Computed values

| Compound | Case | Method | Remark | Segregation energy from a substitutional site in bulk Rh (negative if bound) [eV] |
|---|---|---|---|---|
| Cu at the Σ5 (001) twist grain boundary in fcc Rh | substituting on the most compressed Rh site, one solute atom per 0.72 nm² | r2SCAN | this method missed its lab check | -0.18 |
| S at the coincidence interface of Rh(111) with TiN(001) | substituting on the most open Rh site, one solute atom per 1.00 nm², matched at 16:11 surface cells, rotated by 4.3°, TiN strained by 2.4% and -0.8% | r2SCAN | not checked against measurements; an idealized interface, with no sites tried inside the TiN | -0.56 |